First-principles data

Formula; Space group; System; Functional; Remark; Result
MnIn2S2Se2; Cm; Cu substituting for Mn, 1 in 4; PBEsol; -; "electronic density of states near the Fermi level (within about 0.4 eV) 0.226 states/eV per atom; spin polarization ratio near the Fermi energy 36.75 %; net μ_spin per cell 4.141 μB; maximum atom-resolved spin moment 3.798 μB"
Sc6Ag5Cu; Immm; neutral silver-on-scandium antisite defect (AgSc) (next to 7 Ag, 1 Cu and 6 Sc), 24-atom supercell; HSE06; -; electronic density of states near the Fermi level (within about 0.4 eV) 0.551 states/eV per atom
La2Pt3InGa4; P-4m2; neutral gallium-on-lanthanum antisite defect (GaLa), 30-atom supercell; r2SCAN; -; electronic density of states near the Fermi level (within about 0.4 eV) 0.501 states/eV per atom
Cr3Si; Pm-3n; In substituting for Cr, 1 in 24; HSE06; -; electronic density of states near the Fermi level (within about 0.4 eV) 0.473 states/eV per atom
Ru2IrCo2; R3m; substitutional gold impurity at the cobalt site (AuCo) (next to 6 Co and 6 Ru), with 25% gold; optB86b-vdW; -; "electronic density of states near the Fermi level (within about 0.4 eV) 1.287 states/eV per atom; spin polarization ratio near the Fermi energy -6.04 %; maximum atom-resolved spin moment 1.144 μB"
VIr2; I41/amd; -; r2SCAN+D3(BJ)-ATM; -; "electronic density of states near the Fermi level (within about 0.4 eV) 0.703 states/eV per atom; spin polarization ratio near the Fermi energy 29.00 %; maximum atom-resolved spin moment 0.550 μB"
BaMgAl3; I-4m2; -; HSE06; -; electronic density of states near the Fermi level (within about 0.4 eV) 0.291 states/eV per atom
HfMoCr4; F-43m; substitutional zirconium impurity at the hafnium site (ZrHf), 1 of 4 replaced; r2SCAN; -; electronic density of states near the Fermi level (within about 0.4 eV) 0.994 states/eV per atom
Sc5ZrAu4; P4/mmm; Ag substituting for Au (site 2 of 2), 1 in 16; r2SCAN+D3(BJ); -; electronic density of states near the Fermi level (within about 0.4 eV) 0.831 states/eV per atom
Sb3Se2; R-3m; -; v2-sregTM; -; electronic density of states near the Fermi level (within about 0.4 eV) 0.485 states/eV per atom
CoNi2Cu; I-4m2; neutral Ni vacancy (site 1 of 2), 36-atom cell; BEEF-vdW; -; "electronic density of states near the Fermi level (within about 0.4 eV) 1.169 states/eV per atom; spin polarization ratio near the Fermi energy -68.45 %; net μ_spin per cell 24.44 μB; maximum atom-resolved spin moment 1.707 μB"
C15 TaV2; -; substitutional sodium impurity at the tantalum site (Na_Ta), 1 of 8 replaced; LDA; doubtful; electronic density of states near the Fermi level (within about 0.4 eV) 1.212 states/eV per atom
Ca3Ir2Zn3; Cmcm; -; r2SCAN; -; electronic density of states near the Fermi level (within about 0.4 eV) 0.368 states/eV per atom
Sr2Pt3AuGa4; C222; substitutional germanium impurity at the gallium site (GeGa) (site 1 of 3), 1 of 12 replaced; BEEF-vdW; -; electronic density of states near the Fermi level (within about 0.4 eV) 0.475 states/eV per atom
Co3PtPd2; P3m1; substitutional zinc impurity at the palladium site (ZnPd) (site 1 of 2), with 12.5% zinc; SOGGA11; -; "electronic density of states near the Fermi level (within about 0.4 eV) 1.165 states/eV per atom; spin polarization ratio near the Fermi energy -63.15 %; net μ_spin per cell 24.3 μB; maximum atom-resolved spin moment 1.942 μB"
Y6ZnSe5; C2/m; neutral zinc self-interstitial (Zn_i), 36-atom supercell; BEEF-vdW; -; electronic density of states near the Fermi level (within about 0.4 eV) 0.417 states/eV per atom
AgCu; R-3m; substitutional zinc impurity at the copper site (ZnCu), 1 of 16 replaced; r2SCAN; -; electronic density of states near the Fermi level (within about 0.4 eV) 0.288 states/eV per atom
TaW4N5; Cm; -; HISS+SOC; -; electronic density of states near the Fermi level (within about 0.4 eV) 0.390 states/eV per atom
NbVGe2Sb2; P4mm; neutral antimony-on-vanadium antisite defect (Sb_V), 24-atom supercell; HISS+SOC; -; electronic density of states near the Fermi level (within about 0.4 eV) 0.285 states/eV per atom
Ta6TiC7; R-3m; -; PBEsol; -; "electronic density of states near the Fermi level (within about 0.4 eV) 0.304 states/eV per atom; Hill shear modulus 229.9 GPa; Young's modulus E in the Hill approximation 560.1 GPa; elastic constant C11 627.8 GPa; elastic constant C12 164.2 GPa; elastic constant C13 204.5 GPa"
WC-type niobium mononitride; P-6m2; substitutional tin impurity at the niobium site (SnNb), 1 of 18 replaced; HSE06; -; electronic density of states near the Fermi level (within about 0.4 eV) 0.159 states/eV per atom
TaTi2C3; P-3m1; substitutional boron impurity at the carbon site (BC) (next to 3 Ta and 3 Ti), 1 of 12 replaced; HSE06; -; electronic density of states near the Fermi level (within about 0.4 eV) 0.183 states/eV per atom
bcc wolfram; -; zirconium on a lattice site (ZrW), 1 of 32 replaced; revTPSS; -; electronic density of states near the Fermi level (within about 0.4 eV) 0.448 states/eV per atom
Sn2Ge3C; Cm; -; HSE06; -; electronic density of states near the Fermi level (within about 0.4 eV) 0.032 states/eV per atom
WTi7Si5Ge3; Pm; neutral Ti vacancy (site 3 of 7), 32-atom cell; r2SCAN; -; electronic density of states near the Fermi level (within about 0.4 eV) 0.561 states/eV per atom
Ti4V2C3N3; P3m1; -; r2SCAN; -; electronic density of states near the Fermi level (within about 0.4 eV) 0.439 states/eV per atom
Sr2Bi3; C2/m; substitutional germanium impurity at the bismuth site (GeBi) (9-fold site), 1 of 15 replaced; HSEsol; -; electronic density of states near the Fermi level (within about 0.4 eV) 0.342 states/eV per atom
NbVC; C2/m; neutral vanadium-on-niobium antisite defect, 36-atom supercell; HSEsol; -; electronic density of states near the Fermi level (within about 0.4 eV) 0.337 states/eV per atom
Pt7In; Fm-3m; -; HSE12; -; electronic density of states near the Fermi level (within about 0.4 eV) 0.717 states/eV per atom
Zr2IrPtGaAl; Amm2; -; PBEsol; doubtful: it relaxed to a cell whose proportions differ from the given one's by over 8%; "electronic density of states near the Fermi level (within about 0.4 eV) 0.574 states/eV per atom; E_mix (ref. Zr2Pt2GaAl and Zr2Ir2GaAl, both P-6m2) -2.634 meV atom⁻¹"
Y2AgGa9; P4/mmm; neutral vacancy on the gallium sublattice (VGa) (site 2 of 4), 24-atom supercell; LDA; -; electronic density of states near the Fermi level (within about 0.4 eV) 0.379 states/eV per atom
Zr2NbMo3N6; P312; substitutional tin impurity at the zirconium site (SnZr) (site 1 of 2), 1 of 6 replaced; TPSS; -; electronic density of states near the Fermi level (within about 0.4 eV) 0.384 states/eV per atom